Computed values

With a mean-field microkinetic model on rev-vdW-DF2 (worse than guessing on published processes), we obtain for thermal ALD of molybdenum films on Mo(110) from MoI4, with (CH3)3CNH2 as the second reactant (doses: 10 Pa for 2 s then 100 Pa for 10 s, with 5 s purges) (remark: this model missed its lab check; by-products leave only because the model's crowding weakens their binding; unlimited, CVD-like growth from an endless supply of gas; the outcome rests on a by-product's vapour pressure, which is very unsure) a net Mo GPC at 400 °C of 85 atoms/nm².